Simulation summary

Q: What does rVV10 give for Mn2AsBr [P3m1] (at 2 GPa)?
A: The ΔV/V_0 is -7.492 %.

Q: What does DFT-r2SCAN give for rhombohedral K3NaCrCl6 (potassium sodium chromium chloride) [R-3m] (at a pressure of 2 GPa)?
A: The ΔV/V_0 is -9.150 %.

Q: What does DFT-PBEsol give for tetragonal Sr2FeVO6 (strontium iron vanadium oxide) [P4/mmm] (at a pressure of 8 GPa)?
A: The ΔV/V_0 is -4.052 %.

Task: estimate the DFT-PBE result for tetragonal GeSn2N4 [I-42d] (at a pressure of 4 GPa).
Answer: ΔV/V_0 -7.439 %

Q: What does DFT-PBEsol give for tetragonal LaBiAl2O6 (lanthanum bismuth aluminum oxide) [P4_2/mcm] (at a pressure of 12 GPa)?
A: The ΔV/V_0 is -5.269 %.

Q: What does DFT-PBEsol give for trigonal AlIn4BN6 [P3m1] (at a pressure of 12 GPa)?
A: The ΔV/V_0 is -6.701 %.

Task: estimate the DFT-PBEsol result for rhombohedral BaAl2ZrO6 (barium aluminum zirconium oxide) [R32] (at a pressure of 4 GPa).
Answer: ΔV/V_0 -2.170 %

Task: estimate the DFT-PBE result for trigonal TiLuSeO6 [P312] (at a pressure of 8 GPa).
Answer: ΔV/V_0 -4.825 %

Q: What does DFT-r2SCAN give for Hf3Nb3C4 [P3m1] (at 12 GPa)?
A: The ΔV/V_0 is -5.625 %.

Task: estimate the DFT-PBE result for hexagonal InNi2 (at a pressure of 4 GPa).
Answer: ΔV/V_0 -2.725 %

Q: What does PBE+D3(BJ) give for tetragonal magnesium metagermanate (MgGeO3) [P4mm] (at a pressure of 0.5 GPa)?
A: The ΔV/V_0 is -0.473 %.

Q: What does DFT-PBEsol give for rhombohedral Al3InP2As2 [R3m] (at a pressure of 4 GPa)?
A: The ΔV/V_0 is -4.752 %.

Q: What does DFT-PBEsol give for AuBi3 [P4/mmm] (at 3 GPa)?
A: The ΔV/V_0 is -4.642 %.

Task: estimate the DFT-PBEsol result for trigonal Ti2MoN3 (titanium molybdenum nitride) [P-3m1] (at a pressure of 10 GPa).
Answer: ΔV/V_0 -2.870 %

Task: estimate the rVV10 result for trigonal GeBiSb3S7 [P3m1] (at a pressure of 2 GPa).
Answer: ΔV/V_0 -4.225 %

Q: What does DFT-PBE give for tetragonal NbWO5 (niobium tungsten oxide) [I4mm] (at a pressure of 4 GPa)?
A: The ΔV/V_0 is -2.925 %.

Task: estimate the DFT (LDA) result for Pb3ZrHf2O9 [P4/mmm] (at 10 GPa).
Answer: ΔV/V_0 -4.646 %

Q: What does DFT-PBEsol give for rhombohedral Zn5S3Se2 [R3m] (at a pressure of 3 GPa)?
A: The ΔV/V_0 is -3.734 %.

Task: estimate the DFT-PBEsol result for hexagonal Y2ScAlO6 (yttrium scandium aluminum oxide) [P-6m2] (at a pressure of 3 GPa).
Answer: ΔV/V_0 -1.673 %

Q: What does DFT-PBE give for trigonal In2GaAl3N6 (indium gallium aluminum nitride) [P3m1] (at a pressure of 10 GPa)?
A: The ΔV/V_0 is -5.440 %.

Task: estimate the DFT-PBEsol result for CrNbCSi [R3m] (at 1.5 GPa).
Answer: ΔV/V_0 -0.741 %

Task: estimate the rev-vdW-DF2 result for rhombohedral GeGa2S4 [R-3m] (at a pressure of 4 GPa).
Answer: ΔV/V_0 -6.886 %

Q: What does PBE+D3(BJ) give for Mo3ReS4Se4 [P3m1] (at 4 GPa)?
A: The ΔV/V_0 is -5.769 %.

Q: What does DFT-PBE give for PbCdS2 [R3m] (at 2 GPa)?
A: The ΔV/V_0 is -4.624 %.